compound & space group & functional & result \\
\hline
MgY$_2$Te$_4$ & C2/m & r²SCAN+rVV10 shifted to the HSE06 gap & index of refraction at 13° to the a-axis for a wavelength of 589 nm 3.17; index of refraction at 589 nm for light polarized 15° from the c-axis 3.37; real part of the refractive index for E ∥ b at 589 nm 3.41 \\
PuAcCs$_2$O$_6$ & Fm$\bar{3}$m & r²SCAN+U & Pu-site μ$_{spin}$ magnitude (incl. SOC) 1.19 μB \\
Sn$_2$Co$_2$BaO$_7$ & C2/m & r²SCAN & average spin moment per Co atom including induced moments 2.91 μB \\
CrAgRbO$_4$ & P31c & r²SCAN & ΔH$_f$ -1.64 eV per atom \\
Ca$_2$Cr(PO$_4$)$_2$·2H$_2$O & P$\bar{1}$ & r²SCAN+U & magnetization 0.24 T \\
CsKCuSb & Cmcm & r²SCAN with spin–orbit coupling & valence-band spin splitting 0.00 meV; spin-splitting parameter α of the valence band 0.00 eV Å; magnitude of the conduction-band spin splitting 0.00 meV; conduction-band spin-splitting coefficient α 0.00 eV Å \\
BiAu$_7$Ba$_2$ & P$\bar{4}$m2 & r²SCAN & free-carrier plasma energy without interband screening 3.83 eV; lowest unscreened intraband plasma energy over electric-field directions 2.33 eV; localized surface plasmon resonance quality factor −ε$_1$/ε$_2$ at 633 nm 0.47; solar absorptance of an opaque sample 41 %; light transmittance τ$_v$ of a 10 nm layer 35 %; width of the hyperbolic region 0.00 eV \\
Pd$_4$Ni$_3$ & C2/m & r²SCAN & (ρλ)_max (worst transport axis) 10.2 ×10⁻¹⁶ Ω m²; degree of spin polarization of the current 45 % \\
Zn$_4$AuPt & C2/m & r²SCAN & ε$_2$^inter(0.5 eV) 48; ε$_2$^inter(0.75 eV) 34; ε$_2$^inter(1 eV) 30; ε$_2$^inter(1.25 eV) 26; ε$_2$^inter(1.5 eV) 19; ε$_2$^inter(2 eV) 14 \\
Ru$_4$Nb$_3$Mg & I4/mmm & r²SCAN & ε$_2$^inter(3 eV) 29; ε$_2$^inter(5 eV) 13 \\
AgZr$_5$ & P4/mmm & r²SCAN & ε$_2$^inter(3 eV) 14; ε$_2$^inter(5 eV) 7.4 \\
Sn$_4$Ga$_3$InBa$_2$ & P$\bar{4}$m2 & r²SCAN & absorption cross section per unit volume of a small sphere in water from 400 to 700 nm 11 μm²/μm³; absorption cross section per unit volume of a small sphere in water from 700 to 1350 nm 4.6 μm²/μm³ \\